Simulation summary

We ran revPBE on monoclinic Sr2PdZnSi6 in #8 and found that its density of electronic states g(E) within roughly 0.2 eV on either side of the Fermi level is 0.250 states/eV per atom.

When Au$_4$CuIn$_2$Sn in Pmm2, No. 25 is calculated with r2SCAN+D3(BJ), the density of electronic states g(E) within roughly 0.2 eV on either side of the Fermi level is 0.329 states/eV per atom.

We ran LAK on RuCu in P-6m2 (on the lattice of CoCu) and found that its density of electronic states g(E) within roughly 0.2 eV on either side of the Fermi level is 0.937 states/eV per atom and its mean Fermi velocity ⟨v$_F$⟩ is 4.752 10⁵ m/s.

We ran RPBE on CoNiGeSi in P21 (+1.5% biaxial strain in the (010) plane) and found that its density of electronic states g(E) within roughly 0.2 eV on either side of the Fermi level is 0.458 states/eV per atom.